First-principles data

Task: estimate the r2SCAN result for MoW2VSi8 (P2/m) (+2% biaxial strain in the (010) plane, other dimensions held).
Answer: average distance from each atom to its closest neighbor 2.597 angstrom, d_min(V–first shell) 2.594 angstrom and maximum first-shell bond length around vanadium 2.640 angstrom

Task: estimate the r2SCAN+rVV10 result for Sb3AsSe3 (R3m) (+2.4% uniaxial strain along [1-100], other dimensions held).
Answer: theoretical direct band gap 1.794 eV

Q: What does PBE give for AlBN2 (Pmc2_1) (+3% uniaxial strain along [100]) (remark: doubtful)?
A: The conduction-band effective mass is 0.50 m0.

Q: What does LDA (VWN) give for Ga2AsBi (P-4m2) (at 2 GPa)?
A: The average DOS within approximately ±0.2 eV of the Fermi level is 0.414 states/eV per atom and the average band velocity magnitude at E_F is 9.833 10⁵ m/s.